non-crystalline HfO2 carrying 6.7 OH per nm² of surface, Si atom (bonded to 4 Br, and to 2 O of the surface) of intact adsorbed SiBr4, at a coverage of 0.84/nm² by PBEsol ΔSCF on r2SCAN+rVV10 geometries (remark: not checked against measurements; one small patch, and a learned potential made the glass; at best metastable, as a reacted form is lower) -> silicon 2p3/2 core-electron binding energy shift (ΔCEBE) from Si bonded to 4 Br in gaseous SiBr4 -2.26 eV
sublimation Ti2(C8H14NO2)2(OiPr)6(s) → Ti2(C8H14NO2)2(OiPr)6(g) (C8H14NO2 has SMILES COCCN=C(C)C=C(C)[O-]), hypothetical molecular crystal isostructural with the Zr analogue, space group P-1, 1 f.u. per primitive cell by PBE0-D4//rev-vdW-DF2 (remark: the same calculation in rev-vdW-DF2 missed its lab check on differences between like compounds) -> vibrationless sublimation energy Δ_subE at 0 K 147.9 kJ mol⁻¹, enthalpy change on sublimation at 298 K 145.8 kJ mol⁻¹, D4 contribution to ΔE_sub (static) 196.6 kJ mol⁻¹
C [Fd-3m], Be on C's site next to Be on C's site, charge 0, spin 1, about C3v symmetry, nucleus: C with 3 C at 1.51 to 1.52 Å and 1 Be at 1.77 Å, with the most spin, mean of 3 alike by HSE06 -> principal ¹³C hyperfine coupling constant of smallest magnitude 26.2 MHz, A(¹³C) principal value (second largest in magnitude) 26.9 MHz, principal ¹³C hyperfine coupling constant of largest magnitude 79.4 MHz, core-polarization contribution to the ¹³C isotropic hyperfine coupling constant -20.0 MHz
surface reaction SiH2Cl2* → SiH2Cl* + Cl* over CoSi(100) (Co/Si termination) at a Me-amd coverage of 3.2 per nm², 1.56 nm² cell, Me-amd: N,N'-dimethylacetamidinate by rev-vdW-DF2 (remark: this method missed its lab check on clean surfaces' barriers; the layer has a lower arrangement that the search missed; it binds differently on the clean surface; the clean surface's cell may differ in width) -> change in transition-state energy from the clean surface, with both energies relative to the gas 1.17 eV
tungsten vacancy close to the a-HfO2/ML-WSe2 interface, z = 3.2 Å into the ML WSe2 from interface 1, site with 6 Se nearest neighbours by HSE06+D3(BJ) (remark: one site in one model; a metastable level; the carrier is trapped on other atoms nearby; not converged with the cell's size; a broken-symmetry spin state; this method missed its lab check; includes rebonding) -> optical (-3 → -4) transition level above the monolayer WSe2 VBM 1.75 eV, E_rel (q: -3 → -4, after the vertical transition) 0.85 eV, optical (-4 → -3) transition level above the monolayer WSe2 VBM 1.13 eV, ΔQ (-3/-4) 11.4 amu^½ Å
HfO2:Ce (Pca2₁, Ce on 12.5% of cation sites), (111) film, -2% biaxial strain, Hf28Ce4O64 SQS cell, homogeneous polarization switching via Pbcm with O crossing the cation planes by r2SCAN+rVV10 -> average volume per cation in the transition-state structure 32.84 Å^3, calculated E_g (at the transition state) 2.3 eV
cubic indium(III) phosphide [F-43m], interstitial Al, q = +2, 1 unpaired spin, defect density 1e20 cm⁻³, without phonon-carrier scattering by r2SCAN + T-matrix and Boltzmann transport (remark: this method missed its lab check on dopants that give free carriers; the defect's scattering is probably a little low; leaves out scattering by the defect's spin or reorientation) -> reduction in lattice thermal conductivity at 300 K 59 %, excess thermal resistivity at 300 K 22 m K/kW
Ru2Al3 [I4/mmm], Zn on Al's site, the lowest of the inequivalent sites, rich limits set by the pure elements or spontaneous vacancies, ignoring other compounds by r2SCAN (remark: not checked against measurements) -> heat of solution of bulk zinc at the Ru-rich limit 0.01 eV, heat of solution of bulk zinc at the Al-rich limit 1.28 eV
hydroxylated wurtzite ZnO(0001), with 5.6 bridging OH per nm², F atom (bonded to Cl) of intact adsorbed ClF3, coverage 0.92 per nm² by r2SCAN on r2SCAN+rVV10 geometries (remark: the slab has an unscreened polarization field; partly dissociated, with a bond stretched by over 18%; at best metastable, as a reacted form is lower; a bond of the surface opens) -> ground-state q_Bader(F) -0.44 e
bare (111)-oriented silver surface, ordered monolayer of the phosphonic acid C11H25O4P (R-PO(OH)2 → RPO3H* + ½ H2, R = 11-hydroxyundecyl), areal density 3.97 nm⁻², 2-molecule supercell by rev-vdW-DF2 (remark: not checked against measurements) -> energy change per molecule on reaction of the gas with the uncoated surface (negative if energy is released) -2.03 eV, monolayer formation energy per unit area from the uncoated surface and the gas (negative if favourable) -8.1 eV/nm², WF of the uncoated surface 4.80 eV
a 5-atom Nb cluster on Mo(110), unreacted with the surface by RPBE (remark: the same calculation in r2SCAN+rVV10 missed its lab check) -> total energy difference, heaped or upright configuration minus flat-lying configuration 1.13 eV
wurtzite-phase CdS (P6_3mc) with an I concentration of 2.8×10²⁰ cm⁻³ (1.39% of the S sites), periodic dopant array, charge state q = 0, cell fixed to the undoped r2SCAN+rVV10 lattice, no SOC by LAK on r2SCAN geometries (remark: not checked against measurements) -> penetration of the Fermi level into the conduction band 0.622 eV
hydroxylated α-cristobalite SiO2(101) (single silanols, 4.9 OH/nm²), N atom (in C2CoNO3; bonded to O and Co) of the adsorbed product of the step Co(CO)3(NO) → Co(CO)2(NO)* + CO, at a coverage of 0.61/nm² by r2SCAN on r2SCAN+rVV10 geometries (remark: the product may have lower forms) -> ground-state q_Bader(N) 0.13 e, Q_Bader of N (final state, incl. core-hole charge) -0.28 e, increase in the adsorbate's Bader electron population with the core hole (an overestimate of the charge transfer) 0.14
atomic I adsorbed on Ru/Si-terminated CsCl-type RuSi(110) precovered with 12.3 O per nm², surface cell area 0.97 nm² by rev-vdW-DF2 (remark: the surface itself rearranges; the layer rearranges into a lower form than its reference; the layer has a lower arrangement that the search missed; the search may have missed a lower arrangement of the layer; may include a further rebuilding of the surface) -> nearest surface Si distance from adsorbate I 2.92 Å, nearest surface Ru distance from adsorbate I 2.94 Å
HZO [Cmmm], substitutional S impurity at the O site, Wyckoff 4j, CN = 2 (Hf) + 1 (Zr), ⟨d⟩ = 2.10 Å, best-case growth for this defect, μ − μ(element) = -0.11 eV for S and -2.95 eV for O by r2SCAN with HSE06 band edges (remark: the host itself is unstable; the chemical potentials are unsure; not checked against measurements) -> formation energy at the VBM for charge state +2 -1.26 eV
the gas-phase ligand exchange NiCp(NO) + AlH3 → NiH(NO) + AlH2Cp by ωB97X-D3(BJ) (remark: spin-contaminated) -> length of the first reactant's nickel–carbon bond undergoing reaction 2.14 Å, Mayer bond order of the reacting Ni-C bond in the first reactant 1.74, first reactant's Hirshfeld charge on nickel 0.17 e
reaction Ni(iPr-amd)2* → Ni(iPr-amd)* + iPr-amd* on Ni/Si-terminated NiSi(111), iPr-amd: N,N'-diisopropylacetamidinate by harmonic transition-state theory on RPBE//rev-vdW-DF2 (remark: the surface itself rearranges; no saddle was found on the path) -> lg(k_fwd/s⁻¹) at 200 °C 5.9, lg(k_fwd/s⁻¹) at 300 °C 7.3, lg(k_fwd/s⁻¹) at 400 °C 8.2, log10 of the backward rate constant in site⁻¹ s⁻¹ at 300 °C and unit coverages -19.8, base-10 logarithm of the reactive sticking coefficient at 300 °C -14.0
YAl3N4 [Cm], substitutional Rh impurity at the Y site, alloy with ordered site occupancies by DD-RSH-CAM -> zero-phonon line energy E_ZPL for capture of an electron by the defect with charge +1 2.30 eV, E_rel (e⁻ capture at q = +1) 0.80 eV, average vibrational quantum for electron capture by a centre of charge +1 80 meV, lower-bound Huang-Rhys factor for capture of an electron by the defect with charge +1 10.0, classical NMP barrier (e⁻ capture, initial charge state +1) 0.71 eV, emission peak energy for radiative electron capture in charge state +1 1.50 eV
the aqueous reaction H2O + SiH3(OH) → SiH2(OH)2 + H2, undissociated molecules at 1 mol/L in pure water, no explicit solvent by ωB97M-V/C-PCM//B3LYP-D4 (remark: checked against only a few measurements) -> Gibbs free energy of reaction at 25 °C -91.5 kJ mol⁻¹
gaseous MoCl5(py)⁺, singlet, cation of: pentachloro(pyridine)molybdenum by ωB97X-D3(BJ) -> length of the shortest bond between central Mo and ligand Cl 2.175 Å, longest centre–ligand distance r_max(Mo–Cl) 2.234 Å, Mo–N separation 2.311 Å, θ_min(Cl–Mo–Cl) 89 deg, maximum Cl-Mo-Cl angle 165 deg, minimum Cl-Mo-N angle 82 deg
platinum [Fm-3m], [11-2]-oriented open step edge on the (111) face, no reconstruction, monolayer-high, from the (465) vicinal surface with 13.8 Å wide terraces by PBEsol (remark: such dipoles came out smaller than the few measured ones) -> step dipole moment per repeat unit (positive when it reduces the work function) 0.213 D
N-vacancy–2H complex near the interface of a Si3N4 overlayer on the polar GaN faces, Si3N4/GaN interface 2, nitrogen-polar (000-1) orientation of the GaN, 6.0 Å into the GaN by HSE06 (remark: one site in one model) -> net spin moment, q = 0 1 μ_B, largest atomic Hirshfeld spin population, on Ga, charge state 0 0.17 μ_B
amorphous Ga-Zn oxide (Ga:Zn = 2:1), O atom (neighbours Ga at 1.83 Å (which has 4 O), Ga at 1.88 Å (5 O), Ga at 1.91 Å (4 O); 3.2 Å from the defect) at an O vacancy (charge 0; the missing O was bonded to 2 Ga and 1 Zn; nearest metals Ga at 1.5 Å, Ga at 1.6 Å, Zn at 3.3 Å, Ga at 3.3 Å and Ga at 3.5 Å) by r2SCAN ΔSCF (remark: not checked against measurements; a learned potential made the glass) -> XPS chemical shift ΔE_b of the O 1s level relative to its mean in the defect-free film -0.12 eV
NbSi2 [P6222] by r2SCAN -> frozen-ion bulk modulus K (uniform strain) 185 GPa